DFT results

- AgTlSe2 (R-3m), +2.4% biaxial strain in the (11-20) plane, other dimensions held: HSE (remark: doubtful: the cells may differ in a second way, such as a distortion that only some of them made, so their differences needn't come from the stated change) lowest optical phonon at the zone centre (negative if imaginary) 23.39 cm⁻¹
- 4H-silver (P63/mmc), (0001) plane strained biaxially by +1%: PET-OMAD-S (machine-learned potential) lowest optical phonon at the zone centre (negative if imaginary) 60.10 cm⁻¹
- MoPt4 (I4/m), (001) plane strained biaxially by +1%: MEAM (force field) lowest optical phonon at the zone centre (negative if imaginary) 101.5 cm⁻¹
- Zr2Ta2CN (P2/m): GGA-PBEsol lowest optical phonon at the zone centre (negative if imaginary) 94.35 cm⁻¹, electron-phonon coupling constant λ 0.504, electrons' mean free path at 300 K 4.007 nm
- ordered AlAs0.4Sb0.6 (R3m): PET-OMAD-S (machine-learned potential) lowest optical phonon at the zone centre (negative if imaginary) 38.68 cm⁻¹, mean lattice thermal conductivity at 300 K 26.47 W/(m K), lattice thermal conductivity across the c axis at 300 K 29.53 W/(m K), mean lattice thermal conductivity at 300 K with a single isotope of each element 26.79 W/(m K)
- Zr2Si (I4/mcm): HSE lowest optical phonon at the zone centre (negative if imaginary) 151.4 cm⁻¹
- Na2LiAsSe4 (I-4): r²SCAN lowest optical phonon at the zone centre (negative if imaginary) 39.03 cm⁻¹
- La2OCl (R-3m): GGA-PBEsol lowest optical phonon at the zone centre (negative if imaginary) 109.3 cm⁻¹, resistivity from phonons at 300 K (in the basal plane) 22.70 μΩ cm, resistivity from phonons at 300 K (along c) 25.58 μΩ cm, electron-phonon coupling constant λ 0.525, electrons' mean free path at 300 K 5.124 nm
- LuMo5 (P4/mmm), under uniaxial strain of -1% in the [100] direction: PET-OMAD-S (machine-learned potential) lowest optical phonon at the zone centre (negative if imaginary) 76.10 cm⁻¹
- Cu2HgGeS2Te2 (C2), under biaxial strain of +2% in the (010) plane, other dimensions fixed: r²SCAN lowest optical phonon at the zone centre (negative if imaginary) 37.79 cm⁻¹
- Nb5In (P4/mmm), (001) plane strained biaxially by +2.4%: r²SCAN lowest optical phonon at the zone centre (negative if imaginary) 88.91 cm⁻¹
- Al4NAs3 (Pmm2), on the lattice of Ga4NAs3: PET-OMat-S (machine-learned potential) lowest optical phonon at the zone centre (negative if imaginary) 83.17 cm⁻¹
- TiNbMoCo (F-43m): HSE lowest optical phonon at the zone centre (negative if imaginary) 205.5 cm⁻¹
- copper indium sulfide (CuInS2) (P3m1): GGA-PBEsol lowest optical phonon at the zone centre (negative if imaginary) 42.03 cm⁻¹, mean lattice thermal conductivity at 300 K 6.580 W/(m K), lattice thermal conductivity across the c axis at 300 K 7.765 W/(m K), mean lattice thermal conductivity at 300 K with a single isotope of each element 6.623 W/(m K); vs experiment: CuInS2 (chalcopyrite, I-42d): thermal conductivity 0.037 W/(cm K)
- LiZn2InSe4 (I-42m): HISS lowest optical phonon at the zone centre (negative if imaginary) 73.01 cm⁻¹
- Ba2AgP (R-3m): PET-MAD-S 1.6 (machine-learned potential) lowest optical phonon at the zone centre (negative if imaginary) 57.20 cm⁻¹